r2SCAN+rVV10 run on MnP-type PdGe in Pnma, (011) surface finished: surface formation energy = 1.27 J/m2
r²SCAN run on RhCuB in No. 43, (111) surface plane finished: surface formation energy = 1.83 J/m2
r²SCAN run on BaYSi4N7 in No. 186, (10-12) surface plane (remark: may be polar) finished: surface formation energy = 2.09 J/m2
r2SCAN+rVV10 run on Ca7Sb3O2 in I4/mmm, (001) surface finished: surface formation energy = 0.61 J/m2
r²SCAN run on MnAu5 in Pmmn, (001) surface finished: surface formation energy = 1.06 J/m2
r²SCAN run on Ti3Nb2Mo in No. 12, (31-2) surface plane finished: surface formation energy = 2.13 J/m2
r²SCAN run on inverse spinel magnesium orthostannate in No. 74, (110) surface plane (remark: may be polar) finished: surface formation energy = 1.91 J/m2
r²SCAN run on BiTiRuO6 in No. 149, (0001) surface plane (remark: may be polar) finished: surface formation energy = 1.20 J/m2